NiFe7N2 (space group P4/mmm) by DFT-PBE => lattice parameter a 3.772 angstrom, unit-cell edge length c 7.573 angstrom, ρ 7.362 g/cc, average nearest-neighbour interatomic distance 2.042 angstrom, avg. distance from Ni to its 12 NNs 2.658 angstrom
FeCoGaAl (space group P4mm), Zn substituting for Ga, 1 in 8 by DFT-PBE => lattice parameter a 2.873 angstrom, unit-cell edge length c 5.756 angstrom, mean distance between the dopant and its 8 nearest neighbours 2.489 angstrom, lattice volume change on a per-atom basis 0.151 %
HfTaNbC3 (space group P-3m1), Sc_Hf, 1 in 6 by DFT-PBE => lattice parameter a 3.205 angstrom, unit-cell edge length c 15.70 angstrom, mean distance between the dopant and its 6 nearest neighbours 2.314 angstrom, lattice volume change on a per-atom basis -0.052 %
AlCu (space group R-3m), Ga_Al, 1 in 16 by DFT-PBEsol => lattice parameter a 2.744 angstrom, unit-cell edge length c 12.16 angstrom, mean distance between the dopant and its 12 nearest neighbours 2.664 angstrom, lattice volume change on a per-atom basis 0.113 %
Al2AsSb (space group Cm) by DFT-PBE => lattice parameter a 7.319 angstrom, length of lattice vector b 4.226 angstrom, unit-cell edge length c 7.334 angstrom, ρ 3.891 g/cc, average nearest-neighbour interatomic distance 2.540 angstrom, avg. distance from As to its 4 NNs 2.537 angstrom
AuAlTe2 (space group R3m), Hg substituting for Al, 1 in 7 by DFT-PBEsol => lattice parameter a 4.441 angstrom, unit-cell edge length c 21.31 angstrom, mean distance between the dopant and its 4 nearest neighbours 2.893 angstrom, lattice volume change on a per-atom basis 0.561 %
NbSi2C3 (space group P3m1) by DFT-PBEsol => lattice parameter a 3.152 angstrom, unit-cell edge length c 8.057 angstrom
Pb2SSe (space group C2/m) by DFT (r2SCAN) => lattice parameter a 14.26 angstrom, length of lattice vector b 4.296 angstrom, unit-cell edge length c 7.439 angstrom, β angle of the conventional unit cell 99.99 deg
Al3PSb2 (space group Cm), Hg substituting for Al (next to 2 P and 2 Sb), 1 in 15 by DFT-PBEsol => lattice parameter a 7.275 angstrom, length of lattice vector b 12.60 angstrom, unit-cell edge length c 4.174 angstrom, mean distance between the dopant and its 4 nearest neighbours 2.664 angstrom, lattice volume change on a per-atom basis 0.834 %
HfZr6C2N5 (space group P1) by DFT-PBE => lattice parameter a 3.270 angstrom, length of lattice vector b 7.309 angstrom, unit-cell edge length c 8.000 angstrom
TiNbAlC (space group P-6m2), Sn substituting for Al (next to 6 Al and 6 Nb), 1 in 8 by DFT (r2SCAN) => lattice parameter a 3.074 angstrom, unit-cell edge length c 13.96 angstrom, mean distance between the dopant and its 12 nearest neighbours 2.994 angstrom, lattice volume change on a per-atom basis 0.904 %
silica (space group P6_322), Sn_Si, 1 in 12 by DFT-PBEsol => lattice parameter a 5.120 angstrom, unit-cell edge length c 8.717 angstrom, mean distance between the dopant and its 4 nearest neighbours 1.921 angstrom, lattice volume change on a per-atom basis 3.032 %